Simulation summary

gaseous RuCl2(OH)⁻ (quintet, anion of: dichloro(hydroxo)ruthenium) was studied in PBE0-D3(BJ)//ωB97X-D3(BJ) (remark: the singlet is spin-contaminated, so the true gap may differ much), where its E(singlet) − E(quintet) equals 0.56 eV.
Within r2SCAN, the polar Pca2₁ phase of ZrO<sub>2</sub> with 6.25 cat.% Sc and compensating vacancies on 1.56% of O sites (ε<sub>xx</sub> = ε<sub>yy</sub> = -1% referred to the polar phase's (111) plane, this phase's own lowest-energy orientation, one SQS realization, Zr<sub>30</sub>Sc<sub>2</sub>O<sub>63</sub>) (remark: not checked against measurements) is found to have a shortest pseudocubic lattice parameter of 5.058 Å, an intermediate pseudocubic lattice parameter of 5.091 Å and a longest pseudocubic axis of 5.250 Å.
Within HSE06, Fe on the Hf site in ordered Hf<sub>0.5</sub>Zr<sub>0.5</sub>O<sub>2</sub> [#7] (polar orthorhombic phase, Hf and Zr in alternate (001) planes, charge 0, spin 3, about C1 symmetry) (remark: a lower, rearranged state exists) is found to have a sum of Fe atomic spin populations of 4.30 electrons, a sum of Hf atomic spin populations of 0.00 electrons, a sum of O atomic spin populations of 1.70 electrons and a sum of Zr atomic spin populations of 0.00 electrons.
Within r²SCAN+rVV10 with HSE06 band edges, Ru on the In site in zinc blende indium(III) arsenide [#216] (remark: a further charge may be stable; this method missed its lab check) is found to have a most positive thermodynamically stable charge state of 1 e and a lower limit of the stable charge states of 0.00 e.